Calculated properties

* a single Zr adatom at an A step (with a square microfacet) of Co(0001): RPBE d(Co)_min at the bottom of the step 2.46 Å, Bader charge at the foot of the step 1.13 e, unsigned Hirshfeld atomic spin moment at the foot of the step 0.76 μB